Calculations on Al diffusion along the Σ11 (113)[1-10] symmetric tilt grain boundary in bcc Mo with RPBE (remark: the same calculation in r2SCAN missed its lab check) yield a migration barrier of the pair of substitutional Al and a vacancy on Mo sites (along [1-10]) of 1.49 eV, a migration barrier of the pair of substitutional Al and a vacancy on Mo sites (along [33-2]) of 1.71 eV, a migration barrier of the Al interstitial or interstitialcy (along [1-10]) of 0.88 eV and a migration barrier of the Al interstitial or interstitialcy (along [33-2]) of 1.85 eV.